Computed values

Crystal, Case, Functional, Remark, Electronic energy of TS4 (B–N bond cleavage) relative to the separated reactants [kJ mol⁻¹], Electronic energy of the product complex relative to the isolated reactants [kJ mol⁻¹]
"aqueous cleavage of the B-N bond of B(NH2)(OH)-NHB(NH2)2 (a cluster model of boron nitride) by water, assisted by H3PO4", "extra explicit waters: 3, etchant: 1 M, mechanism: associative", ωB97M-V/SMD//B3LYP-D4, this method missed its lab check, -79.0, -136.0